crystal; symmetry; case; method; remark; result
Σ9(221)[1-10] STGB in CsCl-type RuAl with Cl substituted for Ru; -; 1.25 solute atoms/nm²; r2SCAN meta-GGA; -; "shortest Cl-Al distance 2.37 Å; shortest Cl-Ru distance 2.38 Å; Bader charge of the Cl solute -0.87 e; expansion normal to the boundary, relative to the clean one 0.11 Å"
the D022 Al3Nb(112) / 7.3 Cl atoms per nm² / D022 Al3Nb(112) junction; -; listed from the bottom up, close-packed rows parallel, the two leads twinned; r2SCAN meta-GGA; an idealized interface; "shortest Cl-Al distance 2.51 Å; shortest Cl-Nb distance 2.45 Å"
OsAl; Pm-3m; interstitial Cl, most stable site, Cl next to 2 Al and 4 Os; r2SCAN meta-GGA; -; "shortest Cl-Al distance 2.11 Å; shortest Cl-Os distance 2.27 Å; distance of Cl from the nearest ideal Al site 1.50 Å"
Cl substituting for Al at the (211) twin boundary in θ-CuAl2; -; 1.36 solute atoms/nm²; r2SCAN meta-GGA; may include another fault beside the boundary; "shortest Cl-Al distance 2.34 Å; Bader charge of the Cl solute -1.05 e; expansion normal to the boundary, relative to the clean one 0.12 Å"
TiAl3; I4/mmm; Cl migration by the interstitial mechanism, at the highest saddle for diffusion within the (001) plane, Cl next to 5 Al and 2 Ti, host Al displaced off the lattice sites; r2SCAN meta-GGA; -; "shortest Cl-Al distance 2.15 Å; shortest Cl-Ti distance 2.44 Å; distance of Cl from the nearest ideal Al site (a vacated one) 1.45 Å; length of Cl's hop 1.69 Å"